Computed values

crystal & symmetry & system & method & remark & cell length c [Å] & experiment \\
\hline
trigonal InScN$_{2}$ & P3m1 & (4,4) superlattice & GGA-PBEsol & doubtful & 20.30 & - \\
chalcopyrite AgGaS2 & I-42d & - & GGA-PBEsol & doubtful & 10.57 & c = 10.28 Å \\
tetragonal TiBaO$_{3}$ & - & - & GGA-PBE & doubtful & 4.184 & a = 3.994, c = 4.022 Å (tetragonal, polycrystal, X-ray diffraction) \\
Zr2S2TeSe & P3m1 & - & PBE+D3(BJ) & doubtful & 24.16 & - \\
anatase HfO2 & I41/amd & - & GGA-PBE & doubtful & 10.58 & - \\